Compound; Symmetry; Functional; Cell volume per atom [A^3/atom]
Hf3NZr; Cm; r²SCAN; 19